DFT results

Task: estimate the harmonic transition-state theory on r²SCAN+rVV10//rev-vdW-DF2 result for the reaction Ru(EtCp)(dmpd)* + O* → Ru(cyclo[C(CHCH3)CHCHCHCH])(dmpd)* + OH* on Ru(0001) precovered with 7.5 O per nm² (1.59 nm² cell, dmpd: 2,4-dimethylpentadienyl) (remark: the same calculation in rev-vdW-DF2 missed its lab check on clean surfaces' barriers; the barrier may be too high, as the path starts above the reactants' lowest state; may be too fast, as any rise to the separated fragments isn't counted).
Answer: log10 of the forward rate constant in s⁻¹ (200 °C, per site at unit coverages) -2.7, log10 of the forward rate constant in s⁻¹ (300 °C, per site at unit coverages) 0.2 and log10 of the forward rate constant in s⁻¹ (400 °C, per site at unit coverages) 2.3

Q: What does harmonic transition-state theory on optB88-vdW//rev-vdW-DF2 give for CHCCHCHCO* dissociation into CCHCHCO* and CH* on Mo(110) (remark: the same calculation in rev-vdW-DF2 missed its lab check on barriers)?
A: The log10 of the forward rate constant in s⁻¹ (200 °C) is 5.0, the log10 of the forward rate constant in s⁻¹ (300 °C) is 6.5, the log10 of the forward rate constant in s⁻¹ (400 °C) is 7.5 and the log10 of the backward rate constant in s⁻¹ (300 °C, per site at unit coverages) is 4.3.

Task: estimate the harmonic transition-state theory on rev-vdW-DF2 result for the reaction TiBr* → Ti* + Br* on Si-terminated TiSi(210) (axes b < c < a) (remark: this method missed its lab check on barriers).
Answer: log10 of the forward rate constant in s⁻¹ (200 °C) 1.0, log10 of the forward rate constant in s⁻¹ (300 °C) 3.0, log10 of the forward rate constant in s⁻¹ (400 °C) 4.4 and log10 of the backward rate constant in s⁻¹ (300 °C, per site at unit coverages) 11.9

Task: estimate the harmonic transition-state theory on r²SCAN+rVV10//rev-vdW-DF2 result for the reaction C2H2* → 2 CH* on Rh(111) precovered with 23.8 B per nm² (1.01 nm² cell) (remark: the same calculation in rev-vdW-DF2 missed its lab check on clean surfaces' barriers; the surface itself rearranges; the layer rearranges into a lower form than its reference; the layer has a lower arrangement that the search missed; counts from the reactant's rearranged layer; the top may be too high, as its layer is in a higher form than the reactant's; the slab's lower magnetic state isn't used).
Answer: log10 of the forward rate constant in s⁻¹ (200 °C) 1.0, log10 of the forward rate constant in s⁻¹ (300 °C) 3.0, log10 of the forward rate constant in s⁻¹ (400 °C) 4.5 and log10 of the backward rate constant in s⁻¹ (300 °C, per site at unit coverages) -1.0